With r2SCAN+rVV10, we obtain for initially bare NiSi(010), in the setting Pnma, whose b is the shortest axis, after adsorbing 10.6 F per nm² (1.13 nm² cell) (remark: a rebuilt layer, which a real surface needn't reach; from a provisional projection; the starting surface has a lower form) an avg. ICOHP (Ni–Si back bonds, intact), before modification, surface Ni binding 1 added F of -2.20 eV and an avg. ICOHP (Ni–Si back bonds, intact), after modification, surface Ni bound to 1 added F of -2.32 eV. Calculations on tBuNH2 adsorbed on bare Ru(0001) (not dissociated, surface concentration 0.99E14 cm-2) with rev-vdW-DF2 yield a shortest bond length between an N atom of the adsorbate and an Ru atom of the surface of 2.23 angstrom. With r2SCAN+rVV10, we obtain for a shorted capacitor of tetragonal (P4mm) PbTiO3 (001) between SrO-ended SrRuO3(001) electrodes (9 cation planes thick, ending in TiO2, cubic perovskite SrRuO3 strained to fit the film, abrupt single-domain model, polarity named as it started, planes counted from the interface that the polarization points away from) (remark: not checked against measurements; the film lost most of its polarization as it relaxed) a DOS(EF) of cation plane 1 of 0.013 per eV per cation, a DOS(EF) of cation plane 2 of 0.0016 per eV per cation, a DOS(EF) of cation plane 3 of 0.00022 per eV per cation, a DOS(EF) of cation plane 4 of 4.4e-05 per eV per cation, a DOS(EF) of cation plane 5 of 5.2e-05 per eV per cation and a DOS(EF) of cation plane 6 of 4.4e-05 per eV per cation. With ωB97M-V//PBE0-D3(BJ), we obtain for the gas-phase reaction Ti(OiPr)4 → Ti(OH)(OiPr)3 + propene (remark: not checked against measurements) a ΔH^‡(298 K), single step of 246.1 kJ/mol, a Δ‡G (one step, 298 K, 1 bar) of 242 kJ/mol, a Δ‡G (one step, 500 K, 1 bar) of 240 kJ/mol and a Δ‡G (one step, 700 K, 1 bar) of 236 kJ/mol. With r2SCAN+rVV10//rev-vdW-DF2, we obtain for the reaction Ti(CH2)* → Ti* + CH2* on Si-terminated C49-TiSi2(021) (axes a < c < b) (remark: the same calculation in rev-vdW-DF2 missed its lab check; the saddle has no imaginary mode on a rigid slab; an earlier saddle may be higher) an Ea from the adsorbed reactant of 0.39 eV. With B3LYP-D4/C-PCM, we obtain for the aqueous cleavage of the In-O bond of InF2(H2O)-OIn(OH)2(H2O) (a cluster model of In2O3) by acid hydrolysis with H3O⁺ (3 further explicit waters, etchant at 1 mol/L, hydrolysis) (remark: this method missed its lab check; the metal has fewer neighbors than in many solids, so may react far more easily than its film; the metal may hold too few waters; ωB97M-V's barriers on metals are below measured ones; forms with a further bridge, which can be much lower, were left out) a ΔG at 25 °C from the lower to the upper of the two points defining the ωB97M-V barrier of 45.3 kJ/mol. With PBE0-D3(BJ), we obtain for the gas-phase reaction Ca(C5Me5)2 → Ca(C5Me5) + C5Me5 (remark: not checked against measurements) a reaction enthalpy for bond cleavage at 298 K of 334.4 kJ/mol and an entropy change of the reaction at 298 K and 1 bar of 206 J/(mol K). With RPBE//r2SCAN+rVV10, we obtain for the reaction Hf(C2H5)2* + 2 F* → Hf vacancy + HfF2(C2H5)2(g) at a top Hf atom (originally bonded to 5 F and 1 O) on amorphous HfO2 with 6.7 F per nm² (1.19 nm² cell) (remark: not checked against measurements; a state may be metastable; one patch of a glass that a learned potential made; the surface is metastable, as it has a lower form) a desorption energy of the etching product of 0.83 eV. With rev-vdW-DF2, we obtain for CH2CCHCCH* dissociation to CHCCHCCH* + H* at the (110) surface of molybdenum (remark: this method missed its lab check) an Ea from the adsorbed reactant of 0.23 eV and an energy of the activated complex relative to the reactant in the gas phase of -5.77 eV. Calculations on dissociative electron ionisation of an isolated TiF(OH) molecule into TiF⁺, neutral OH and 2 outgoing electrons with PBE0-D3(BJ)//ωB97X-D3(BJ) (remark: not checked against measurements) yield a 0 K thermochemical threshold energy of 12.08 eV. With ωB97M-V/SMD//B3LYP-D4, we obtain for the aqueous cleavage of the Si-N bond of Si(NHSiH3)3-NH2 (a cluster model of silicon nitride) by F⁻ with NH4⁺ (3 further explicit waters, etchant at 1 mol/L, its parts already together, associative path) (remark: this method missed its lab check; the change with temperature is unreliable; ωB97M-V's Si-N barriers are far below those from measured etch rates) a maximum Gibbs energy rise from the reactants or any minimum to a later transition state at 80 °C of 55.5 kJ/mol and a log10(k_Eyring/s⁻¹) per bond at 80 °C with 1 mol/L pre-associated etchant of 4.7. With r2SCAN on r2SCAN+rVV10 geometries, we obtain for a C atom (bonded to 2 H, C and S) of intact adsorbed BuSH on dehydrated a-SiO2 (strained, exposed Si sites, 1.4 free OH nm⁻²) (at a coverage of 0.69/nm²) (remark: one small patch, and a learned potential made the glass; the surface is metastable, as it has a lower form) a C Bader charge (ground state) of -0.09 e, a Bader charge on core-ionised C, counting the hole's positive charge of -1.05 e and a Bader electrons gained by the adsorbate upon core-hole creation (overestimates the charge transfer) of 0.14.